Mo1 Pt2 Zn1 in No. 123 was studied in DFT (PBEsol), where its electronic density of states near the Fermi level (within about 0.2 eV) equals 0.548 states/eV per atom, its average v$_{F}$ equals 4.748 10⁵ m/s, its shear modulus (VRH average) equals 109.4 GPa, its Young's modulus E in the Hill approximation equals 284.6 GPa, its elastic stiffness constant C$_{11}$ equals 464.2 GPa and its elastic stiffness constant C$_{12}$ equals 88.89 GPa.

Within PET-OMAD-S (machine-learned potential), Be1 Mg1 P4 Sn2 in No. 82 is found to have a mean atomic volume of 22.0 Å³/atom.

Within hybrid DFT (HSE06), InGa2AsSb2 in I-4m2 (remark: doubtful: it includes the strain energy of another functional's geometry) is found to have an E$_{f}$ of -0.26 eV per atom.

Within hybrid DFT (HSE06), Ge1 Pt1 Si1 in No. 189 is found to have a frequency of the lowest Γ-point optical mode (negative values denote imaginary frequencies) of -95.53 cm-1.